DFT results

a-HfO2 with an OH site density of 6.7 sites/nm², (cyclopentadienyl)tris(dimethylamido)hafnium adsorbed on a full inhibitor layer of 1,2,4-triazole (bound by triazole + OH* → C2H2N3* + H2O; 4.2 per nm²), surface cell area 1.19 nm², p = 10 Pa by transition-state theory on ωB97M-V//r2SCAN+rVV10 (remark: not checked against measurements; one patch of a glass that a learned potential made; with estimated vibrations) -> log10 of the equilibrium fractional coverage by the intact molecule at 250 °C, ignoring reactions -9.7
bare Ru(0001) slab, reaction HfCp2Me2 → Hf(C5H5)Me2* + C5H5* (HfCp2Me2 = bis(cyclopentadienyl)dimethylhafnium) at a full inhibitor layer of bis(dimethylamino)dimethylsilane (bound by SiMe2(NMe2)2 → SiC6H17N2* + ½ H2; 1.9 per nm²), less one molecule per cell,, 1.57 nm² surface unit cell by r2SCAN+rVV10 (remark: not checked against measurements; an unconfirmed saddle) -> ΔETS (vs. separated reactants) -0.54 eV, ΔE‡ (from the adsorbed state) 0.99 eV
clean TiN (100) facet, bis(ethylcyclopentadienyl)ruthenium adsorbed on a full inhibitor layer of butylsilane (bound by SiH3(nBu) → SiC4H11* + ½ H2; 5.6 per nm²), less one molecule per cell,, surface cell area 1.78 nm², p = 10 Pa by transition-state theory on rev-vdW-DF2//r2SCAN+rVV10 (remark: not checked against measurements; with estimated vibrations) -> log10 of the equilibrium fractional coverage by the intact molecule at 250 °C, ignoring reactions -9.8
bare W(110), reaction MoOCl4 → MoOCl3* + Cl* at a full inhibitor layer of aniline (bound by aniline → C6H6N* + ½ H2; 2.7 per nm²), 1.48 nm² cell by optB88-vdW//r2SCAN+rVV10 (remark: not checked against measurements) -> ΔETS (vs. separated reactants) -0.22 eV, ΔE‡ (from the adsorbed state) 2.81 eV, energy change of reaction from isolated reactants to adsorbed products -3.14 eV
a-TiO2 (4.1 OH/nm²) bearing O-Mo(PhEt)(PhEt·H)* formed by O-H* + Mo(PhEt)2 → O-Mo(PhEt)(PhEt·H)*, reaction Mo(PhEt)(PhEt·H)* + H2 → MoH(PhEt)* + PhEt·H2, surface cell area 1.46 nm², p = 10 Pa by transition-state theory on r2SCAN+rVV10 (remark: not checked against measurements; a lower path may exist; one patch of a glass that a learned potential made; other bonds change too; the precursor's own reaction is doubtful) -> log10 of the site-normalised net rate (s⁻¹) at 150 °C, parallel reactions not considered -8.5, log10 of the site-normalised net rate (s⁻¹) at 250 °C, parallel reactions not considered -5.3, log10 of the site-normalised net rate (s⁻¹) at 350 °C, parallel reactions not considered -3.3, log10 of the site-normalised net rate (s⁻¹) at 450 °C, parallel reactions not considered -2.1
amorphous Si3N4 with 4.3 NH2 and 4.3 NH per 100 Å² of surface, reaction N-H* + Ru(tmm)(CO)3 → N-Ru(CO)3(tmm·H)* (Ru(tmm)(CO)3 = tricarbonyl(trimethylenemethane)ruthenium) at a full inhibitor layer of phenol (bound by phenol → C6H5O* + H*; 1.7 per nm²), less one molecule per cell,, 1.16 nm² surface unit cell by r2SCAN+rVV10 (remark: not checked against measurements; its edge-sharing tetrahedra may be unusually reactive; one patch of a glass that a learned potential made; the slab has a lower form) -> energy change of reaction from isolated reactants to adsorbed products -0.37 eV
a-SiO2 with an OH site density of 4.1 sites/nm², dicarbonyl(cyclopentadienyl)cobalt adsorbed on a full inhibitor layer of acetic acid (bound by AcOH + OH* → C2H3O2* + H2O; 3.4 per nm²), less one molecule per cell,, 1.45 nm² surface unit cell by HSE06-D3(BJ)//r2SCAN+rVV10 (remark: not checked against measurements; one patch of a glass that a learned potential made; the slab has a lower form) -> adsorption energy of the intact molecule, negative when bound -0.68 eV
bare Cu(111) slab, reaction Hf(MeCp)2Me2 → Hf(MeCp)2Me* + Me* (Hf(MeCp)2Me2 = dimethylbis(methylcyclopentadienyl)hafnium), 1.48 nm² surface unit cell by r2SCAN+rVV10 -> Bader charge of the reacting Cu atom at the transition state 0.00 e, Bader charge of the reacting Hf atom at the transition state 2.08 e, Bader charge of the reacting C atom at the transition state -0.39 e
amorphous MoO3 with an OH density of 4.1 nm⁻², as a model of native Mo oxide, reaction MoCl5 → MoCl4* + Cl* at a full inhibitor layer of bis(dimethylamino)dimethylsilane (bound by SiMe2(NMe2)2 + H* → SiC4H12N* + C2H7N; 2.0 per nm²), less one molecule per cell,, 1.46 nm² surface unit cell by rev-vdW-DF2//r2SCAN+rVV10 (remark: not checked against measurements; one patch of a glass that a learned potential made; the reference layer relaxed to a lower form; the top may be a constrained point on the way into the layer) -> ΔETS (vs. separated reactants) -0.52 eV, ΔE‡ (from the adsorbed state) 0.72 eV, ΔETS = ETS(with inhibitor) − ETS(without inhibitor), best site on each surface 0.23 eV